* monoclinic BaFe2Nb2P6O24 in P21/c: r2SCAN+U shifted to the HSE06 gap onset of direct absorption at 1 per μm 4.09 eV, calculated onset above band gap 0.06 eV, onset of direct absorption at 10 per μm 4.56 eV, direct absorption at 589 nm 0.00 per μm, efficiency of an ideal solar cell 0.5 μm thick by direct absorption 0.0 %
* tetragonal La2SeF4 in P42/mnm: r2SCAN shifted to the HSE06 gap onset of direct absorption at 1 per μm 4.58 eV, calculated onset above band gap 0.02 eV, onset of direct absorption at 10 per μm 4.79 eV, direct absorption at 589 nm 0.00 per μm, efficiency of an ideal solar cell 0.5 μm thick by direct absorption 0.0 %
* monoclinic Na6(PO4)2·H2O in C2/c: r2SCAN shifted to the HSE06 gap onset of direct absorption at 1 per μm 7.49 eV, calculated onset above band gap 1.03 eV, onset of direct absorption at 10 per μm 8.05 eV, direct absorption at 589 nm 0.00 per μm, efficiency of an ideal solar cell 0.5 μm thick by direct absorption 0.0 %
* tetragonal francium molybdenum hydride Fr3MoH8 in I-42m: r2SCAN shifted to the HSE06 gap onset of direct absorption at 1 per μm 2.88 eV, calculated onset above band gap 0.13 eV, onset of direct absorption at 10 per μm 4.69 eV, direct absorption at 589 nm 0.00 per μm, efficiency of an ideal solar cell 0.5 μm thick by direct absorption 2.3 %
* monoclinic yttrium magnesium zirconium oxide Y2MgZrO6 in P21/c: r2SCAN shifted to the HSE06 gap onset of direct absorption at 1 per μm 6.40 eV, calculated onset above band gap 0.28 eV, onset of direct absorption at 10 per μm 6.63 eV, direct absorption at 589 nm 0.00 per μm, efficiency of an ideal solar cell 0.5 μm thick by direct absorption 0.0 %
* rhombohedral calcium indium tin chloride CaIn2SnCl6 in R3: r2SCAN+rVV10 shifted to the HSE06 gap onset of direct absorption at 1 per μm 3.75 eV, calculated onset above band gap 0.08 eV, onset of direct absorption at 10 per μm 4.15 eV, direct absorption at 589 nm 0.00 per μm, efficiency of an ideal solar cell 0.5 μm thick by direct absorption 0.4 %
* triclinic K2SbClF6 in P1: r2SCAN shifted to the HSE06 gap onset of direct absorption at 1 per μm 4.00 eV, calculated onset above band gap 0.22 eV, onset of direct absorption at 10 per μm 7.81 eV, direct absorption at 589 nm 0.00 per μm, efficiency of an ideal solar cell 0.5 μm thick by direct absorption 0.0 %
* CsNdTa2O7 in P4/mmm: r2SCAN shifted to the HSE06 gap (remark: 4f levels left out) onset of direct absorption at 1 per μm 4.87 eV, calculated onset above band gap 1.22 eV, onset of direct absorption at 10 per μm 5.71 eV, direct absorption at 589 nm 0.00 per μm, efficiency of an ideal solar cell 0.5 μm thick by direct absorption 0.0 %
* orthorhombic calcium gadolinium oxide CaGd2O4 in Pnma: r2SCAN shifted to the HSE06 gap onset of direct absorption at 1 per μm 5.26 eV, calculated onset above band gap 0.26 eV, onset of direct absorption at 10 per μm 5.75 eV, direct absorption at 589 nm 0.00 per μm, efficiency of an ideal solar cell 0.5 μm thick by direct absorption 0.0 %
* triclinic C15H17F2NO in P-1: r2SCAN+rVV10 shifted to the HSE06 gap onset of direct absorption at 1 per μm 4.85 eV, calculated onset above band gap 0.23 eV, onset of direct absorption at 10 per μm 5.75 eV, direct absorption at 589 nm 0.00 per μm, efficiency of an ideal solar cell 0.5 μm thick by direct absorption 0.0 %
* monoclinic lead magnesium tin bromide PbMgSn2Br8 in P2/m: r2SCAN+rVV10 shifted to the HSE06 gap onset of direct absorption at 1 per μm 3.22 eV, calculated onset above band gap 0.17 eV, onset of direct absorption at 10 per μm 3.48 eV, direct absorption at 589 nm 0.00 per μm, efficiency of an ideal solar cell 0.5 μm thick by direct absorption 2.6 %
* tetragonal cobalt gallium aluminum oxide CoGaAlO4 in P41: r2SCAN+U shifted to the HSE06 gap onset of direct absorption at 1 per μm 3.96 eV, calculated onset above band gap 0.33 eV, onset of direct absorption at 10 per μm 5.31 eV, direct absorption at 589 nm 0.00 per μm, efficiency of an ideal solar cell 0.5 μm thick by direct absorption 0.1 %
* orthorhombic Rb2Ga2O7H6 in Aea2: r2SCAN shifted to the HSE06 gap onset of direct absorption at 1 per μm 5.79 eV, calculated onset above band gap 0.11 eV, onset of direct absorption at 10 per μm 6.59 eV, direct absorption at 589 nm 0.00 per μm, efficiency of an ideal solar cell 0.5 μm thick by direct absorption 0.0 %
* KNa2PuCl6 in R3: r2SCAN+rVV10 shifted to the HSE06 gap onset of direct absorption at 1 per μm 6.23 eV, calculated onset above band gap 2.46 eV, onset of direct absorption at 10 per μm 6.31 eV, direct absorption at 589 nm 0.00 per μm, efficiency of an ideal solar cell 0.5 μm thick by direct absorption 0.0 %
* monoclinic Sr2SnO8H8 in P21/c: r2SCAN shifted to the HSE06 gap onset of direct absorption at 1 per μm 5.87 eV, calculated onset above band gap 0.09 eV, onset of direct absorption at 10 per μm 6.86 eV, direct absorption at 589 nm 0.00 per μm, efficiency of an ideal solar cell 0.5 μm thick by direct absorption 0.0 %
* monoclinic RaCo2(PO4)2·H2O in C2: r2SCAN+U shifted to the HSE06 gap onset of direct absorption at 1 per μm 5.00 eV, calculated onset above band gap 0.02 eV, onset of direct absorption at 10 per μm 5.78 eV, direct absorption at 589 nm 0.00 per μm, efficiency of an ideal solar cell 0.5 μm thick by direct absorption 0.0 %
* RbH2AsO3Se in Cm: r2SCAN shifted to the HSE06 gap onset of direct absorption at 1 per μm 4.21 eV, calculated onset above band gap 0.08 eV, onset of direct absorption at 10 per μm 6.08 eV, direct absorption at 589 nm 0.00 per μm, efficiency of an ideal solar cell 0.5 μm thick by direct absorption 0.0 %
* trigonal thallium calcium manganese chloride Tl3CaMn2Cl9 in P-3m1: r2SCAN+U+rVV10 shifted to the HSE06 gap onset of direct absorption at 1 per μm 5.17 eV, calculated onset above band gap 0.40 eV, onset of direct absorption at 10 per μm 5.85 eV, direct absorption at 589 nm 0.00 per μm, efficiency of an ideal solar cell 0.5 μm thick by direct absorption 0.0 %
* CsAgMgBr4 in P21/m: r2SCAN+rVV10 shifted to the HSE06 gap onset of direct absorption at 1 per μm 4.66 eV, calculated onset above band gap 0.69 eV, onset of direct absorption at 10 per μm 5.54 eV, direct absorption at 589 nm 0.00 per μm, efficiency of an ideal solar cell 0.5 μm thick by direct absorption 0.0 %
* monoclinic lithium copper neptunium oxide Li4CuNpO6 in C2: r2SCAN shifted to the HSE06 gap onset of direct absorption at 1 per μm 3.14 eV, calculated onset above band gap 0.15 eV, onset of direct absorption at 10 per μm 4.15 eV, direct absorption at 589 nm 0.00 per μm, efficiency of an ideal solar cell 0.5 μm thick by direct absorption 2.2 %
* orthorhombic hafnia in P21212: r2SCAN shifted to the HSE06 gap onset of direct absorption at 1 per μm 6.00 eV, calculated onset above band gap 0.23 eV, onset of direct absorption at 10 per μm 6.69 eV, direct absorption at 589 nm 0.00 per μm, efficiency of an ideal solar cell 0.5 μm thick by direct absorption 0.0 %
* monoclinic ordered KTe0.5S1.5 in P21/c: r2SCAN+rVV10 shifted to the HSE06 gap onset of direct absorption at 1 per μm 3.28 eV, calculated onset above band gap 0.04 eV, onset of direct absorption at 10 per μm 3.62 eV, direct absorption at 589 nm 0.00 per μm, efficiency of an ideal solar cell 0.5 μm thick by direct absorption 2.3 %
* K3VO3Se in P21/m: r2SCAN shifted to the HSE06 gap onset of direct absorption at 1 per μm 4.00 eV, calculated onset above band gap 0.06 eV, onset of direct absorption at 10 per μm 4.06 eV, direct absorption at 589 nm 0.00 per μm, efficiency of an ideal solar cell 0.5 μm thick by direct absorption 0.0 %
* monoclinic Na3BP2 in P21/c: r2SCAN shifted to the HSE06 gap onset of direct absorption at 1 per μm 2.85 eV, calculated onset above band gap 0.24 eV, onset of direct absorption at 10 per μm 3.05 eV, direct absorption at 589 nm 0.00 per μm, efficiency of an ideal solar cell 0.5 μm thick by direct absorption 5.9 %
* rhombohedral CdTeF6 in R-3: r2SCAN shifted to the HSE06 gap onset of direct absorption at 1 per μm 5.02 eV, calculated onset above band gap 0.47 eV, onset of direct absorption at 10 per μm 5.05 eV, direct absorption at 589 nm 0.00 per μm, efficiency of an ideal solar cell 0.5 μm thick by direct absorption 0.0 %
* monoclinic cesium yttrium beryllium fluoride CsYBeF6 in P21/m: r2SCAN shifted to the HSE06 gap onset of direct absorption at 1 per μm 9.99 eV, calculated onset above band gap 0.17 eV, onset of direct absorption at 10 per μm 10.60 eV, direct absorption at 589 nm 0.00 per μm, efficiency of an ideal solar cell 0.5 μm thick by direct absorption 0.0 %
* Na4Hf2Ge3O12 in R-3c: r2SCAN shifted to the HSE06 gap onset of direct absorption at 1 per μm 6.07 eV, calculated onset above band gap 0.54 eV, onset of direct absorption at 10 per μm 6.68 eV, direct absorption at 589 nm 0.00 per μm, efficiency of an ideal solar cell 0.5 μm thick by direct absorption 0.0 %
* LiLu(CO3)2 in R-3: r2SCAN shifted to the HSE06 gap onset of direct absorption at 1 per μm 7.12 eV, calculated onset above band gap 0.54 eV, onset of direct absorption at 10 per μm 7.66 eV, direct absorption at 589 nm 0.00 per μm, efficiency of an ideal solar cell 0.5 μm thick by direct absorption 0.0 %
* Eu(OH)3 in P63/m: r2SCAN shifted to the HSE06 gap onset of direct absorption at 1 per μm 3.37 eV, calculated onset above band gap 0.08 eV, onset of direct absorption at 10 per μm 3.47 eV, direct absorption at 589 nm 0.00 per μm, efficiency of an ideal solar cell 0.5 μm thick by direct absorption 1.8 %
* trigonal thallium calcium scandium bromide TlCaScBr6 in P-31c: r2SCAN+rVV10 shifted to the HSE06 gap onset of direct absorption at 1 per μm 4.04 eV, calculated onset above band gap 0.30 eV, onset of direct absorption at 10 per μm 4.24 eV, direct absorption at 589 nm 0.00 per μm, efficiency of an ideal solar cell 0.5 μm thick by direct absorption 0.0 %
* rhombohedral KRaYB2O6 in R3m: r2SCAN shifted to the HSE06 gap onset of direct absorption at 1 per μm 6.78 eV, calculated onset above band gap 1.21 eV, onset of direct absorption at 10 per μm 7.39 eV, direct absorption at 589 nm 0.00 per μm, efficiency of an ideal solar cell 0.5 μm thick by direct absorption 0.0 %
* monoclinic rubidium bismuth bromide Rb3Bi2Br9 in P21/c: r2SCAN+rVV10 shifted to the HSE06 gap onset of direct absorption at 1 per μm 3.58 eV, calculated onset above band gap 0.03 eV, onset of direct absorption at 10 per μm 3.87 eV, direct absorption at 589 nm 0.00 per μm, efficiency of an ideal solar cell 0.5 μm thick by direct absorption 0.9 %